Q: What does PET-OMat-S (machine-learned potential) give for ZrSn3S8 (R-3m) (+0.8% uniaxial deformation along [0001])?
A: The lowest Γ-point phonon frequency excluding acoustic modes (imaginary reported as negative) is 26.46 cm-1.

Q: What does GGA-PBEsol give for HfTi2NbSi8 (Amm2) ((001) in-plane biaxial strain of +4.5%)?
A: The a-axis length is 7.504 Å, the lattice parameter b is 3.708 Å, the cell length c is 13.28 Å, the mass per unit volume is 5.320 g/cm^3, the average nearest-neighbour interatomic distance is 2.593 Å and the distance from hafnium to the closest atom in its first coordination shell is 2.733 Å.